Computed values

ZnHfN₂ (zinc hafnium nitride) (space group P3m1) by DFT-HSE06 → minimum vertical separation between the two lowest conduction bands near the CBM (HSE06, up to 5 eV) 1.78 eV
FeSi-type OsSi (space group P213) by DFT-HSE06 → minimum vertical separation between the two lowest conduction bands near the CBM (HSE06, up to 5 eV) 0.15 eV
chalcopyrite GaAgSe₂ by DFT-HSE06 → minimum vertical separation between the two lowest conduction bands near the CBM (HSE06, up to 5 eV) 1.85 eV
chalcopyrite SnCdP₂ (space group I4̄2d) by DFT-HSE06 → minimum vertical separation between the two lowest conduction bands near the CBM (HSE06, up to 5 eV) 0.92 eV
InGeSe (space group R-3m) by DFT-HSE06 → minimum vertical separation between the two lowest conduction bands near the CBM (HSE06, up to 5 eV) 0.86 eV
PtSnSe (platinum tin selenide) (space group P2₁3) by DFT-HSE06 → minimum vertical separation between the two lowest conduction bands near the CBM (HSE06, up to 5 eV) 0.00 eV
Hg₂SnSe₄ (mercury tin selenide) (space group I4̄) by DFT-HSE06 → minimum vertical separation between the two lowest conduction bands near the CBM (HSE06, up to 5 eV) 1.96 eV
Si₂Se (space group Ama2) by DFT-HSE06 → minimum vertical separation between the two lowest conduction bands near the CBM (HSE06, up to 5 eV) 0.92 eV